- RhHgPb [P4/mbm]: PBEsol, Reuss's bound at 300 K PBEsol-calculated K_Reuss at room temperature 92 GPa
- Lu₂ZnZrO₆ [Cmc2₁, orthorhombic]: PBEsol, Reuss's bound at 300 K PBEsol-calculated K_Reuss at room temperature 170.1 GPa
- Ba₃Be₂Si₂O₉ [C2, monoclinic]: PBEsol, Reuss's bound at 300 K PBEsol-calculated K_Reuss at room temperature 71 GPa
- MgMo₂O₇ [R-3, rhombohedral]: PBEsol, Reuss's bound at 300 K PBEsol-calculated K_Reuss at room temperature 12 GPa
- Cs₂Ba₃GeCl₄ [Immm, orthorhombic]: PBEsol, Reuss's bound at 300 K PBEsol-calculated K_Reuss at room temperature 16.9 GPa
- CsCuS [Cmcm, orthorhombic]: PBEsol, Reuss's bound at 300 K PBEsol-calculated K_Reuss at room temperature 15.2 GPa
- Cu₂Mg₂Se₂S [R3m, rhombohedral]: PBEsol, Reuss's bound at 300 K PBEsol-calculated K_Reuss at room temperature 72.1 GPa
- ordered Ba₀.₅Ca₀.₅Cl₂ [C2/c, monoclinic]: PBEsol, Reuss's bound at 300 K PBEsol-calculated K_Reuss at room temperature 26 GPa
- Li3Pd4In4 [Pm]: PBEsol, Reuss's bound at 300 K PBEsol-calculated K_Reuss at room temperature 83 GPa
- Sc₃Zr₅Co₄Si₈ [Pm, monoclinic]: PBEsol, Reuss's bound at 300 K PBEsol-calculated K_Reuss at room temperature 146.8 GPa
- 12R-Cs₂NaAlF₆: PBEsol, Reuss's bound at 300 K PBEsol-calculated K_Reuss at room temperature 32 GPa
- CsBaBi [P6₃/mmc, hexagonal]: PBEsol, Reuss's bound at 300 K PBEsol-calculated K_Reuss at room temperature 18.8 GPa
- NaB3O5 [Cc]: PBEsol, Reuss's bound at 300 K PBEsol-calculated K_Reuss at room temperature 18 GPa
- Cd₃BeS₄ [I-42m, tetragonal]: PBEsol, Reuss's bound at 300 K PBEsol-calculated K_Reuss at room temperature 67 GPa
- RuPdPt₇Pb [I4/mmm, tetragonal]: PBEsol, Reuss's bound at 300 K PBEsol-calculated K_Reuss at room temperature 228.3 GPa
- CsWSbO6 [Ima2]: PBEsol, Reuss's bound at 300 K PBEsol-calculated K_Reuss at room temperature 110 GPa
- TiVMoB₇ [R-3m, rhombohedral]: PBEsol, Reuss's bound at 300 K PBEsol-calculated K_Reuss at room temperature 279.1 GPa
- Sc₂FeRh₄SiB₂ [P4/mbm, tetragonal]: PBEsol, Reuss's bound at 300 K PBEsol-calculated K_Reuss at room temperature 222.6 GPa
- Ag3F2 [C2/m]: PBEsol, Reuss's bound at 300 K PBEsol-calculated K_Reuss at room temperature 65 GPa
- Hf6Ti7B16 [Imm2]: PBEsol, Reuss's bound at 300 K PBEsol-calculated K_Reuss at room temperature 216 GPa
- Ta₂NbN₃ [P-62m, hexagonal]: PBEsol, Reuss's bound at 300 K PBEsol-calculated K_Reuss at room temperature 344 GPa
- MgB₂C₂ [Pnnm, orthorhombic]: PBEsol, Reuss's bound at 300 K PBEsol-calculated K_Reuss at room temperature 112 GPa
- Pt₃Ag₃In₈Al₄ [P4/mmm, tetragonal]: PBEsol, Reuss's bound at 300 K PBEsol-calculated K_Reuss at room temperature 77.3 GPa
- La2Pt3Ge5 [Ibam]: PBEsol, Reuss's bound at 300 K PBEsol-calculated K_Reuss at room temperature 117.2 GPa